Calculated properties

PdNi₇ (P4/mmm, No. 123), substitutional Pt on the Ni site (site 3 of 4), Pt doping level: 7.14%; r2SCAN; DOS within ~0.4 eV of EF 1.185 states/eV per atom; spin polarization around the Fermi energy -73.14 %; cell spin magnetic moment 10.39 μB; largest atomic spin magnetic moment 0.800 μB
V₃Se₄ (P6₃/m, No. 176); r2SCAN; DOS within ~0.4 eV of EF 0.565 states/eV per atom